DFT results

Within DD-r2SCAN, a Ga-on-N antisite defect in GaN (in its lowest form at each charge) (remark: not checked against measurements) is found to have a lowest principal value of the elastic dipole (positive if it expands the crystal) (charge +1, Fermi level at the valence band top) of 21.7 eV, a middle principal value of the elastic dipole (positive if it expands the crystal) (charge +1, Fermi level at the valence band top) of 23.5 eV and a highest principal value of the elastic dipole (positive if it expands the crystal) (charge +1, Fermi level at the valence band top) of 23.5 eV.
Within PBEsol, a Ge substitutional on Si paired with a Si-site vacancy in 4H-SiC (in the lowest form on its migration path) (remark: a rival form or path lies close; the pair may not be bound; the supercell may bias an open shell's anisotropy; not checked against measurements) is found to have a lowest principal value of the elastic dipole (positive if it expands the crystal) (charge 0) of -20.8 eV, a middle principal value of the elastic dipole (positive if it expands the crystal) (charge 0) of -10.7 eV and a highest principal value of the elastic dipole (positive if it expands the crystal) (charge 0) of 4.3 eV.